Calculated properties

Within DD-PBE0 on HSE06 geometries, N on O's site next to interstitial H in Si2N2O (Cmc21) (charge +1, spin 1/2, about Cs symmetry, nucleus: Si with 1 O at 1.62 Å and 3 N at 1.71 to 1.74 Å, 3.64 Å from the atom with the most spin, mean of 2 alike) is found to have a Voronoi spin population of the atom of 0.000 electrons.
Within PBEsol on HSE06 geometries, interstitial vanadium in Si (elemental silicon) (charge 0, spin 5/2, about Td symmetry, nucleus: Si with 4 Si at 2.31 to 2.35 Å, 4.8 Å from the atom with the most spin, mean of 4 alike) (remark: the ground state is unsure) is found to have a Voronoi spin population of the atom of 0.031 electrons.
Within DFT-HSE06, a C dopant on an O site adjacent to a B dopant on a Si site in alpha-quartz silicon(IV) oxide (charge -1, spin 1, about C1 symmetry, nucleus: Si with 3 O at 1.63 to 1.64 Å and 1 C at 1.78 Å, 1.78 Å from the atom with the most spin) is found to have a Voronoi spin population of the atom of 0.087 electrons, a local s-channel spin population (PAW-sphere projection) of -0.006 electrons, a local p-channel spin population (PAW-sphere projection) of 0.008 electrons and a d-orbital spin population in the atom's PAW sphere of 0.030 electrons.
A carbon divacancy in 3C-carborundum (#216) (3C polytype, charge +1, spin 1/2, about Cs symmetry, nucleus: Si with 4 C at 1.88 to 1.89 Å, 3.05 Å from the atom with the most spin, mean of 2 alike) was studied in r2SCAN on HSE06 geometries, where its Voronoi spin population of the atom equals 0.014 electrons.
Within DD-PBE0 on HSE06 geometries, interstitial N adjacent to a F dopant on an O site in monoclinic hafnium(IV) oxide (charge +1, spin 1/2, on the O site with 3 Hf at a mean 2.08 Å, about C1 symmetry, nucleus: Hf with 7 O at 2.07 to 2.29 Å and 1 N at 2.27 Å, 2.27 Å from the atom with the most spin) (remark: this charge is never the stable one) is found to have a Voronoi spin population of the atom of -0.007 electrons.
Within DFT-HSE06, Cu on Ga's site in wurtzite GaN (P63mc) (charge -1, spin 1/2, about Cs symmetry, nucleus: Cu with 4 N at 1.96 to 2.05 Å, part of the defect and with the most spin) is found to have a Voronoi spin population of the atom of 0.728 electrons, a local s-channel spin population (PAW-sphere projection) of 0.005 electrons, a local p-channel spin population (PAW-sphere projection) of 0.014 electrons and a d-orbital spin population in the atom's PAW sphere of 0.689 electrons.
Within r2SCAN on HSE06 geometries, a vacant Si site adjacent to a P dopant on a Ge site in zincblende GeSi (#216) (an ordered alloy, charge -1, spin 1, about C3v symmetry, nucleus: Si with 4 Ge at 2.40 Å, 6.17 Å from the atom with the most spin, mean of 3 alike) (remark: the ground state is unsure) is found to have a Voronoi spin population of the atom of 0.012 electrons.
Within DFT-HSE06, interstitial O adjacent to a vacant Si site in β-trisilicon tetranitride (#176) (charge -3, spin 1/2, about Cs symmetry, nucleus: Si with 4 N at 1.72 to 1.74 Å, 4.1 Å from the atom with the most spin, mean of 2 alike) is found to have a Voronoi spin population of the atom of 0.001 electrons.
Within r2SCAN on HSE06 geometries, interstitial F adjacent to a Si dopant on a Ga site in InGaZnO4 (indium gallium zinc oxide) (#10) (Ga and Zn ordered in rows, charge +1, spin 1/2, about C1 symmetry, nucleus: Si with 4 O at 1.64 to 1.68 Å, part of the defect, 4.23 Å from the atom with the most spin) (remark: a lower, rearranged state exists) is found to have a Voronoi spin population of the atom of 0.000 electrons.
Within DD-PBE0 on HSE06 geometries, a vacancy of O next to interstitial H in hexagonal La2O3 (P-3m1) (charge -2, spin 3/2, on the O site with 4 La at a mean 2.39 Å, about C3v symmetry, nucleus: La with 1 H at 2.33 Å and 6 O at 2.37 to 2.90 Å, 3.78 Å from the atom with the most spin, mean of 3 alike) (remark: the ground state is unsure) is found to have a Voronoi spin population of the atom of 0.315 electrons.
A vacant Ga site in GaAs (gallium monoarsenide) (charge -1, spin 1, about C3v symmetry, nucleus: As with 3 Ga at 2.43 Å, 3.63 Å from the atom with the most spin) was studied in DD-PBE0 on HSE06 geometries (remark: probably depends on the cell's size), where its Voronoi spin population of the atom equals 0.023 electrons.